First-principles data

Calculations on polar orthorhombic (Pca21) HfO2 with Ba on 6.25% of the cation sites and compensating vacancies on 3.12% of the O sites ((001) film at +2% biaxial strain, one quasi-random Hf30Ba2O62 cell, lowest unconstrained path found for polarization reversal in 32 formula units) with HSE06 on r²SCAN+rVV10 geometries (remark: not checked against measurements) yield a ferroelectric switching energy barrier of 22.7 meV per formula unit. Calculations on zinc-doped wurtzite BeO (4.17% of cation sites) (stress-free, one Be46Zn2O48 SQS, most favourable unconstrained ferroelectric reversal path identified in a cell of 48 f.u.) with r²SCAN+rVV10 (remark: not checked against measurements) yield a ferroelectric switching energy barrier of 56.9 meV per formula unit. With r2SCAN, we obtain for polar orthorhombic (Pca21) Hf0.5Zr0.5O2 with Ca on 6.25% of the cation sites and compensating vacancies on 3.12% of the O sites ((001) film at 0% biaxial strain, one quasi-random Hf15Zr15Ca2O62 cell, lowest unconstrained path found for polarization reversal in 32 formula units) (remark: not checked against measurements; the path passes a structure below both polar states) a ferroelectric switching energy barrier of 30.5 meV per formula unit. With HSE06 on r²SCAN+rVV10 geometries, we obtain for cation-codoped polar orthorhombic ZrO2 containing Sr (3.12% of cation sites) and W (3.12% of cation sites) (stress-free, one Zr30SrWO64 SQS, most favourable unconstrained ferroelectric reversal path identified in a cell of 32 f.u.) (remark: not checked against measurements) a ferroelectric switching energy barrier of 11.5 meV per formula unit. With HSE06 on r²SCAN+rVV10 geometries, we obtain for wurtzite ZnO with Ca on 25% of the cation sites ((0001) film at 0% biaxial strain, one quasi-random Zn36Ca12O48 cell, uniform polarization reversal through the layered hexagonal structure) (remark: not checked against measurements) a ferroelectric switching energy barrier of 199.6 meV per formula unit. Calculations on polar orthorhombic (Pca21) ZrO2 with Sc on 12.5% of the cation sites and compensating vacancies on 3.12% of the O sites ((111) epitaxial film, biaxial strain of 0%, alloy modelled by one Zr28Sc4O62 SQS, spatially uniform switching where the spacer layers turn polar and the polar layers turn into spacers) with r²SCAN+rVV10 (remark: not checked against measurements; the polar phase is strongly distorted) yield a ferroelectric switching energy barrier of 29.2 meV per formula unit, an energy offset of the reversed-polarization state from the starting state, without dopant migration of 27.7 meV per formula unit, a Ps = ΔP/2 along the c axis of 38.3 μC/cm2 and a spontaneous polarization Ps perpendicular to the film plane of 22.3 μC/cm2. With PBEsol, we obtain for HfO2 in the polar orthorhombic Pca2_1 structure with La replacing 6.25% of the cations and O vacancies on 1.56% (compensating) and 1.56% (uncompensated) of the O sites (zero pressure, single Hf30La2O62 SQS realization, uniform (no nucleation or domain walls) switching via Pbcm with through-plane O displacement past the cations) (remark: not checked against measurements; an electronic state is unsure; a structure wasn't relaxed in its final electronic state; sensitive to the k-mesh or electronic state) a ferroelectric switching energy barrier of 139.5 meV per formula unit and an energy offset of the reversed-polarization state from the starting state, without dopant migration of -0.4 meV per formula unit. Calculations on wurtzite ZnO with Se on 8.33% of the anion sites (stress-free, Zn48O44Se4 cell, lowest unconstrained path found for polarization reversal in 48 formula units) with PBEsol (remark: not checked against measurements) yield a ferroelectric switching energy barrier of 60.0 meV per formula unit. With HSE06 on r²SCAN+rVV10 geometries, we obtain for Sr and Ti co-doped wurtzite AlN (4.17% and 4.17% of cation sites, respectively) (stress-free, one Al44Sr2Ti2N48 SQS, most favourable unconstrained ferroelectric reversal path identified in a cell of 48 f.u.) (remark: not checked against measurements) a ferroelectric switching energy barrier of 77.7 meV per formula unit. With r²SCAN+rVV10, we obtain for cation-codoped polar orthorhombic HfO2 containing Si (3.12% of cation sites) and Ti (3.12% of cation sites) (at zero stress, one Hf30SiTiO64 SQS realization, spatially uniform switching, roles of polar and spacer layers exchanged) (remark: not checked against measurements) a ferroelectric switching energy barrier of 51.1 meV per formula unit, an energy offset of the reversed-polarization state from the starting state, without dopant migration of 0.2 meV per formula unit and a Ps = ΔP/2 along the c axis of 47.9 μC/cm2. Calculations on polar orthorhombic Hf0.5Zr0.5O2 with both Si substitution (6.25% of cation sites) and uncompensated O-site vacancies (1.56% of O sites) (at zero stress, one Hf15Zr15Si2O63 SQS realization, spatially uniform switching, roles of polar and spacer layers exchanged) with PBEsol (remark: not checked against measurements) yield a ferroelectric switching energy barrier of 27.4 meV per formula unit, an energy offset of the reversed-polarization state from the starting state, without dopant migration of 10.4 meV per formula unit and a Ps = ΔP/2 along the c axis of 39.8 μC/cm2. With r2SCAN, we obtain for cation-codoped polar orthorhombic HfO2 containing Ba (6.25% of cation sites) and Nb (12.5% of cation sites) (stress-free, one Hf26Nb4Ba2O64 SQS, most favourable unconstrained ferroelectric reversal path identified in a cell of 32 f.u.) (remark: not checked against measurements; the saddle is unconfirmed) a ferroelectric switching energy barrier of 12.3 meV per formula unit. Calculations on polar orthorhombic (Pca21) ZrO2 with Ga on 6.25% of the cation sites and compensating vacancies on 1.56% of the O sites ((001) film at -3% biaxial strain, one quasi-random Zr30Ga2O63 cell, lowest unconstrained path found for polarization reversal in 32 formula units) with r2SCAN (remark: not checked against measurements; the path passes a structure below both polar states) yield a ferroelectric switching energy barrier of 29.1 meV per formula unit. With LDA, we obtain for wurtzite AlN with Sr on 4.17% of the cation sites and Ge on 4.17% of the cation sites (stress-free, one quasi-random Al44Sr2Ge2N48 cell, uniform polarization reversal through the layered hexagonal structure) (remark: not checked against measurements) a ferroelectric switching energy barrier of 242.4 meV per formula unit, an energy offset of the reversed-polarization state from the starting state, without dopant migration of 5.1 meV per formula unit and a Ps = ΔP/2 along the c axis of 133.3 μC/cm2. With r²SCAN+rVV10, we obtain for polar orthorhombic (Pca21) Hf0.5Zr0.5O2 with Be on 3.12% of the cation sites and compensating vacancies on 1.56% of the O sites ((001) epitaxial film, biaxial strain of 0%, alloy modelled by one Zr16Hf15BeO63 SQS, spatially uniform switching where the spacer layers turn polar and the polar layers turn into spacers) (remark: not checked against measurements) a ferroelectric switching energy barrier of 49.7 meV per formula unit, an energy offset of the reversed-polarization state from the starting state, without dopant migration of 4.2 meV per formula unit and a Ps = ΔP/2 along the c axis of 47.7 μC/cm2. With r²SCAN+rVV10, we obtain for polar orthorhombic ZrO2 (Pca2₁) with N on 3.12% of anion sites, charge-compensated by vacancies on 1.56% of O sites ((111) film, in-plane strain 0% (biaxial), Zr32O61N2 cell, uniform P → −P with polar and spacer layers swapped) (remark: not checked against measurements) a ferroelectric switching energy barrier of 50.3 meV per formula unit, an energy offset of the reversed-polarization state from the starting state, without dopant migration of 33.0 meV per formula unit, a Ps = ΔP/2 along the c axis of 50.8 μC/cm2 and a spontaneous polarization Ps perpendicular to the film plane of 29.6 μC/cm2. With LDA, we obtain for Li and Ta co-doped wurtzite GaN (4.17% and 4.17% of cation sites, respectively) (cell relaxed to zero stress, single Ga44Li2Ta2N48 SQS, all units switched together via the layered hexagonal phase) (remark: not checked against measurements) a ferroelectric switching energy barrier of 377.8 meV per formula unit, an energy offset of the reversed-polarization state from the starting state, without dopant migration of 2.7 meV per formula unit and a Ps = ΔP/2 along the c axis of 134.5 μC/cm2. Calculations on Ca and Zr co-doped wurtzite AlN (16.7% and 16.7% of cation sites, respectively) ((0001) film, biaxial strain ε = 0%, one Al32Ca8Zr8N48 quasirandom cell, lowest-lying unconstrained +P to −P path found, 48 f.u.) with r²SCAN+rVV10 (remark: not checked against measurements) yield a ferroelectric switching energy barrier of 32.9 meV per formula unit. Calculations on polar orthorhombic (Pca21) HfO2 with Er on 6.25% of the cation sites and compensating vacancies on 1.56% of the O sites ((111) epitaxial film, biaxial strain of +2%, alloy modelled by one Hf30Er2O63 SQS, spatially uniform switching where the spacer layers turn polar and the polar layers turn into spacers) with r²SCAN+rVV10 (remark: not checked against measurements; another path to the same state is lower) yield a ferroelectric switching energy barrier of 74.2 meV per formula unit. With r²SCAN+rVV10, we obtain for wurtzite ZnO with Ga on 8.33% of the cation sites and compensating vacancies on 4.17% of the cation sites (stress-free, one quasi-random Zn42Ga4O48 cell, uniform polarization reversal through the layered hexagonal structure) (remark: not checked against measurements) a ferroelectric switching energy barrier of 81.3 meV per formula unit and an energy offset of the reversed-polarization state from the starting state, without dopant migration of 1.1 meV per formula unit. With r²SCAN+rVV10, we obtain for polar orthorhombic HfO2 (Pca2₁) with N on 3.12% of anion sites, charge-compensated by vacancies on 1.56% of O sites ((001) film at -2% biaxial strain, Hf32O61N2 cell, lowest unconstrained path found for polarization reversal in 32 formula units) (remark: not checked against measurements; the path passes a structure below both polar states) a ferroelectric switching energy barrier of 42.6 meV per formula unit. With r2SCAN, we obtain for ZrO2 (polar orthorhombic, No. 29) doped with Al on 6.25% of cation sites and Cl on 3.12% of anion sites (stress-free, one Zr30Al2O62Cl2 SQS, most favourable unconstrained ferroelectric reversal path identified in a cell of 32 f.u.) (remark: not checked against measurements) a ferroelectric switching energy barrier of 61.5 meV per formula unit. With PBEsol, we obtain for polar orthorhombic (Pca21) HfO2 with In on 6.25% of the cation sites and compensating vacancies on 1.56% of the O sites ((001) film at 0% biaxial strain, one quasi-random Hf30In2O63 cell, uniform polarization reversal with the polar and spacer layers swapping roles) (remark: not checked against measurements) a ferroelectric switching energy barrier of 65.3 meV per formula unit, an energy offset of the reversed-polarization state from the starting state, without dopant migration of 8.8 meV per formula unit and a Ps = ΔP/2 along the c axis of 50.7 μC/cm2. Calculations on Li and Ti co-doped wurtzite AlN (8.33% and 16.7% of cation sites, respectively) (cell relaxed to zero stress, single Al36Ti8Li4N48 SQS, all units switched together via the layered hexagonal phase) with HSE06 on r²SCAN+rVV10 geometries (remark: not checked against measurements) yield a ferroelectric switching energy barrier of 90.7 meV per formula unit.